cubic Ag (100) contact on cubic Cs$_{2}$ZrCl$_{6}$ (100), coincidence cell 4; r2SCAN+rVV10 with HSE06 band edges (remark: this method failed a lab check: a barrier's change between two metals on one substrate); φ$_{Bn}$: 1.35 eV; φ$_{Bp}$: 3.58 eV
rock-salt PaC; r2SCAN meta-GGA; strain ε of the best symmetry-retaining coincidence lattice with 4H-SiC(0001): 1.2 %; minimum matching area on 4H-SiC(0001) within 2% lattice mismatch: 33 Å²; epitaxial strain on 4H-SiC(0001) at the optimal symmetry-conserving simple lattice match: 14.4 %; in-plane strain for the closest simple match to a 4H-SiC(0001) substrate: 14.4 %
cubic LuIr$_{2}$ (110)/cubic CdS (110) interface; r2SCAN+rVV10 (remark: this method failed a lab check: work of separation); W$_{sep}$: 2.01 J m⁻²
cubic Si (110)/rhombohedral B$_{6}$As (10$\bar{1}$1); r2SCAN+rVV10 with HSE06 band edges; E$_{v}$(Si) - E$_{v}$(B$_{6}$As): 1.28 eV; E$_{c}$(Si) - E$_{c}$(B$_{6}$As): -0.997 eV
orthorhombic Ni$_{2}$Si (001)/tetragonal Ba$_{4}$Sb$_{2}$O (001) interface; r2SCAN+rVV10; closest atomic contact across the interface: 2.57 Å; dipole potential step across the interface: 1.51 eV
orthorhombic InOF (101)/orthorhombic Zn$_{2}$SnO$_{4}$ (100) [spinel (110)]; r2SCAN+rVV10 with HSE06 band edges; E$_{v}$(InOF) - E$_{v}$(Zn$_{2}$SnO$_{4}$): -0.539 eV; E$_{c}$(InOF) - E$_{c}$(Zn$_{2}$SnO$_{4}$): -0.212 eV
tetragonal BaSrTi$_{2}$O$_{6}$ (110) [perovskite (100)]/cubic PbTiO$_{3}$ (100); r2SCAN+rVV10 with HSE06 band edges; E$_{v}$(BaSrTi$_{2}$O$_{6}$) - E$_{v}$(PbTiO$_{3}$): -0.673 eV; E$_{c}$(BaSrTi$_{2}$O$_{6}$) - E$_{c}$(PbTiO$_{3}$): -0.0753 eV
PtO2 on SnS; r2SCAN+rVV10; binding energy E$_{b}$: 22.2 meV/Å^2; separation between the two sheets: 2.81 Å; interlayer dipole step: 0.882 eV
F-43m ZrCoBi(110) on Pnnm In4Te3(010); r2SCAN+rVV10 with HSE06 band edges; E$_{v}$(ZrCoBi) - E$_{v}$(In$_{4}$Te$_{3}$): -0.270 eV; E$_{c}$(ZrCoBi) - E$_{c}$(In$_{4}$Te$_{3}$): 0.559 eV
tetragonal SnO$_{2}$ (100)/cubic SnTe (100) interface; r2SCAN+rVV10; W$_{sep}$: 0.553 J m⁻²; closest atomic contact across the interface: 2.23 Å; dipole potential step across the interface: 1.35 eV
CaPt$_{4}$Ga$_{2}$ [#136]; r2SCAN meta-GGA; formation enthalpy: -0.83 eV/atom
tetragonal MoSi$_{2}$ (110)/rhombohedral Bi$_{2}$Te$_{2}$Se (0001) interface; r2SCAN+rVV10 (remark: this method failed a lab check: work of separation); W$_{sep}$: 1.25 J m⁻²
Ni$_{2}$MnTe$_{3}$ [#194]; r2SCAN meta-GGA; volume per atom: 20.7 Å3/atom
tetragonal AgInS$_{2}$ (110)/cubic PbTe (110) interface; r2SCAN+rVV10; W$_{sep}$: 0.549 J m⁻²; closest atomic contact across the interface: 2.77 Å; dipole potential step across the interface: 1.10 eV
Sb3Ru on amorphous ZrO2; r2SCAN meta-GGA (remark: a learned potential made the glass); work function Φ of the detached electrode: 4.51 eV; ideal work of separation with unrelaxed surfaces: 0.249 J m⁻²
YSb/CdTe (110) interface; r2SCAN with HSE06 band edges (remark: this method failed a lab check: a barrier's change between two contacts on one III–V crystal; this method failed a lab check: a barrier's change between two nitrides or other such compounds on Si or Ge); φ$_{Bn}$: -0.492 eV; φ$_{Bp}$: 1.74 eV